First-principles data

A Ga atom (neighbours O at 1.79, 1.87, 1.87, 2.03 and 2.22 Å; nearest metal Ga at 3.11 Å) in amorphous Ga-Zn-O with Ga:Zn = 5:1 (sample 1, generated by quenching, no defect introduced) was studied in r²SCAN ΔSCF (remark: not checked against measurements; a learned potential made the glass), where its Ga 2p core-level shift (CLS) from the mean Ga binding energy in the pristine film equals -0.41 eV.
Ni on Si's site in 3C-SiC [F-43m] (charge +2) was studied in DFT-PBEsol (remark: from a small supercell, whose images affect the defect strongly), where its on-site IFC of Ni (isotropic) equals 16.3 eV/Å².
Within B2GP-PLYP-D3(BJ)//ωB97X-D3(BJ), the gas-phase dissociative ionization e⁻ + NbI4 → NbI3⁺ + I + 2 e⁻ (remark: not checked against measurements; includes a large, rough spin-orbit shift) is found to have a thermochemical onset at 0 K of 10.28 eV.
Within r²SCAN+rVV10, one Al atom on free-standing pristine monolayer InSe (at the transition state for passing through) is found to have an out-of-plane distance from the center plane of the sheet of 0.00 Å, a Bader charge on the Al atom of 0.89 e, a minimum Al–Se distance of 2.56 Å, a minimum Al–In distance of 2.83 Å and a ΔE_def(sheet) of 1.18 eV.